| formula | method | interatomic distance from arsenic to the nitrogen atom of the leaving ligand in the reactant [Å] | Σ(Wiberg-Mayer bond orders) to the leaving ligand | relaxed stretching force constant of the bond being broken [N/m] | net charge on the dissociating ligand in the undissociated reactant from Bader analysis [e] | electronic dissociation energy with fragments kept at their geometries in the reactant [kJ/mol] |
|---|---|---|---|---|---|---|
| gas-phase reaction AsMe2(NEt2) → AsMe2 + NEt2 | PBE0-D3(BJ) | 1.855 | 0.90 | 277 | -0.49 | 252 |
| gas-phase reaction AsH2(NH2) → AsH2 + NH2 | PBE0-D3(BJ) | 1.856 | 0.96 | 277 | -0.47 | 284 |
| gas-phase reaction As(NMe2)3 → As(NMe2)2 + NMe2 | PBE0-D3(BJ) | 1.865 | 0.84 | 282 | -0.48 | 271 |